optB86b-vdW gives IrRhZnGa [F-43m] (-1.5% biaxial strain in the (110) plane) a N(E) within ~0.2 eV of E_F of 0.251 states/eV per atom, a mean magnitude of the group velocity on the Fermi surface of 8.901 10⁵ m/s, a total energy per atom referenced to zero strain of 8.007 meV atom⁻¹ and a mean in-plane stress σ_∥ (positive = tensile) of -6.269 GPa. DFT (LDA) gives orthorhombic platinum monosilicide (+3% biaxial strain in the (100) plane, other dimensions held) a N(E) within ~0.2 eV of E_F of 0.254 states/eV per atom, a total energy per atom referenced to zero strain of 34.73 meV atom⁻¹ and a mean in-plane stress σ_∥ (positive = tensile) of 11.38 GPa. MS-PBEl gives Mg6ZnGa [Pm-3, No. 200] a N(E) within ~0.2 eV of E_F of 0.315 states/eV per atom. revTPSS gives Sn3Ge2C [I-4m2, No. 119] (+2% uniaxial strain along [001]) a N(E) within ~0.2 eV of E_F of 0.166 states/eV per atom. SCAN+rVV10 gives YRhC2 [Amm2, No. 38] a N(E) within ~0.2 eV of E_F of 0.179 states/eV per atom. DFT-PBEsol gives ScPdCuGe2 [I-4m2, No. 119] (-1.2% biaxial strain in the (001) plane) a N(E) within ~0.2 eV of E_F of 0.367 states/eV per atom, a total energy per atom referenced to zero strain of 2.195 meV atom⁻¹ and a mean in-plane stress σ_∥ (positive = tensile) of -1.879 GPa. BLYP gives YNi3ZnAl [P2/m, No. 10] a N(E) within ~0.2 eV of E_F of 0.693 states/eV per atom. DFT-PBEsol gives Mn2Pt3 [I4/mmm, No. 139] (remark: not the ground state) a N(E) within ~0.2 eV of E_F of 0.878 states/eV per atom, a spin polarisation in the vicinity of the Fermi level of 26.66 %, a polycrystalline shear modulus in the Voigt-Reuss-Hill approximation of 69.85 GPa, a VRH Young's modulus of 186.2 GPa, an elastic modulus C11 of 296.6 GPa and an elastic modulus C12 of 67.30 GPa.